Simulation summary

Compound  Space group  Case  Functional  Remark  Result
Si3Ge3N8  Pm  ε_biax = -0.75% in the (001) plane  GGA-PBEsol  -  distance from N to its farthest first-shell neighbor 1.853 Å; perpendicular strain ε_⊥ along the (001) normal 0.576 %
NaY2Zn8In  Pmm2  -  PET-MAD-S 1.6 (machine-learned potential)  -  formation energy from the elements -0.29 eV/atom
Ga4TeSe2S  Cm  ε_biax = +1.2% in the (001) plane  rSCAN  -  calculated E_gap 0.71 eV
FeVN2  P-4m2  ε_[100] = -1%, uniaxial  r²SCAN  -  total magnetic moment per atom 0.76 μB/atom
ZnHgS2  R3m  -  PET-OMAD-S (machine-learned potential)  without LO-TO splitting  highest-frequency Γ mode without LO–TO splitting 323 cm⁻¹
HgNa2I4  I-4  ε_biax = -2% in the (001) plane  r²SCAN  -  V/N 43.5 A^3/atom
W4Se5Te3  P3m1  ε_biax = -0.75% in the (0001) plane  PBE+D3(BJ)  -  E_strained − E_unstrained 1.625 meV per atom; mean biaxial stress (tension positive) -1.574 GPa
Au2Be  I4/mmm  -  GGA-PBEsol  -  density of states within about 0.2 eV of the Fermi energy 0.247 states/eV per atom; average Fermi velocity 11.06 10⁵ m/s; intraband plasma frequency ω_p (isotropic average) 8.440 eV; unscreened plasma energy in the basal plane 8.551 eV; bare c-axis plasma frequency ω_p,c 8.212 eV; mean ρ_0 × λ over crystal directions 8.801 10⁻¹⁶ Ω m²
Al7P4As2Sb  Cm  -  PBE+D3(BJ)  doubtful  conduction-band effective mass 0.32 m₀
VSSe  P3m1  in the MoSSe lattice  PBE+D3(BJ)  -  average nearest-neighbour interatomic distance 2.402 Å; average of the 6 shortest interatomic distances from the V site 2.415 Å
sinoite (Si2N2O)  -  ε_[100] = +1.2%, uniaxial  GLLB-SC  -  harmonic average of the effective mass of holes over crystal directions 1.900 m₀
HgMg3S3Se  Pm  -  GGA-PBEsol  -  V/N 24.0 A^3/atom
NiCoRu6Si4  Pm  -  GGA-PBE  -  formation energy from the elements -0.38 eV/atom
MgO  Fm-3m  +3% biaxial strain in the (001) plane, other dimensions held  r²SCAN  -  conduction-band effective mass 0.35 m₀
TiHfSn2O6  Pmm2  -  MACE-MPA-0 (machine-learned potential)  -  formation energy from the elements -2.55 eV/atom
Ge2ZrHfO6  P4/mmm  -  GGA-PBE  -  softest optical mode frequency at q = 0 (negative if unstable) -228.1 cm⁻¹
Si8C7Ge  P3m1  -  GFN1-xTB (tight binding)  -  V/N 12.8 A^3/atom
AlPbSiH  P3m1  -  rVV10  -  V/N 19.6 A^3/atom
Sn2SeTe  R-3m  -  PET-MAD-S 1.6 (machine-learned potential)  without LO-TO splitting  highest-frequency Γ mode without LO–TO splitting 125 cm⁻¹
CrTaO4  Cmmm  -3% biaxial strain in the (001) plane  GGA-PBEsol  -  total magnetic moment per atom 0.50 μB/atom
Pb5GeSi2  Cm  -  r²SCAN  doubtful: the result may have an error that comes from the set-up or the analysis  mean first-shell distance at the Pb site 2.826 Å
InGaAlP3  Cc  -  GGA-PBE  -  harmonic average of the effective mass of holes over crystal directions 0.238 m₀; energy relative to the Cm ordering with 71% unlike pairs -0.880 meV per atom
Sb4SeTe5  P1  -  PBE+D3(BJ)  doubtful: it relaxed to a cell whose proportions differ from the given one's by over 8%  V/N 30.6 A^3/atom
YScB2O6  R-3  +3% biaxial strain in the (0001) plane, other dimensions held  GGA-PBE  -  average nearest-neighbour interatomic distance 1.575 Å; minimum distance from Sc to its nearest neighbors 2.187 Å; distance from Sc to its farthest first-shell neighbor 2.187 Å